Computed values

compound; case; functional; remark; Bader charge of O (ground state) [e]; Bader charge of O (with the core hole, counting its charge) [e]
α-cristobalite SiO2 (101) with silanol number αOH = 4.9 nm⁻² (single silanols); "surface O atom (bonded to Si, and to Si of the adsorbate; level with the adsorbate-free surface's top heavy atom) beside the adsorbed product of the step O-H* + SiMe2(NMe2)2 → O-SiMe(NMe2)2* + CH4, coverage 0.61 per nm²"; r²SCAN on r²SCAN+rVV10 geometries; the product may have lower forms; -1.62; -0.91